Simulation summary

* HgReCl6 in P-31c, (0001) surface: r2SCAN+rVV10 surface energy 0.10 J/m²
* GdFeO3-type LaTiO3: r2SCAN largest atomic moment 0.55 μB, magnetisation 0.00 T, size of the spin polarisation at Fermi level 0.00 %, lead of parallel spins over the best other order -14 meV per magnetic atom [measured: ordered moment 0.45 μB (orthorhombic distorted perovskite, for Ti); LaTiO3 (phase not stated): saturation moment per atom 0.0014 μB (4.2 K, weak ferromagnet)]